First-principles data

SnGe5 [P3m1], neutral Ge vacancy (site 2 of 10), 48-atom cell, Sn-rich / LDA (remark: doubtful: it includes the strain energy of another functional's geometry) / defect formation enthalpy ΔHf: 2.42 eV
SrIn8 [I4/mmm], neutral In vacancy (next to 11 In and 1 Sr), 27-atom cell, In-rich / PBEsol / defect formation enthalpy ΔHf: 0.41 eV
BiSTe [C2/m], (001) facet, 11.3 Å thick / r²SCAN / conduction band minimum below the vacuum level: 3.86 eV
Ba2FO3Y [P4/nmm], (100) facet, 8.7 Å thick / r²SCAN / ionization energy: 3.87 eV
Ti3Nb3Al10 [Cmmm], neutral Al vacancy (next to 6 Al, 2 Nb and 4 Ti), 32-atom cell / HISS / DOS near EF (about ±0.4 eV): 0.386 states/eV per atom
Co2Ga3Mn [P4/mmm] / PBEsol / net magnetic moment μ: 0.39 μB/atom
LaTiO3 (lanthanum titanium trioxide) [R-3c] / HSE06 / DOS near EF (about ±0.4 eV): 0.354 states/eV per atom
Ru3PtGeSi3 [P4mm], (110) surface, 10.6 Å film / PBEsol (remark: doubtful) / DOS near EF (about ±0.2 eV): 0.327 states/eV per atom
Sn3Sr2Zn5 [P4mm], neutral Sn vacancy defect (Vac_Sn) (site 2 of 3), relative to the pure elements, supercell of 30 atoms / HSE06 (remark: doubtful: it includes the strain energy of another functional's geometry) / defect formation enthalpy ΔHf: 1.00 eV
Sc2S3 (scandium sesquisulfide), F atom occupying a S lattice site (F_S) (3-fold site) in a sheet, site fraction 1/21 / PBEsol / energy of substitution: -2.25 eV
NbSi2 [P3112], neutral N interstitial, 27-atom cell / r2SCAN+rVV10 / DOS near EF (about ±0.4 eV): 0.277 states/eV per atom
Ac2H2SSe [C2/m] / PBEsol / volume: 20.3 Å3/atom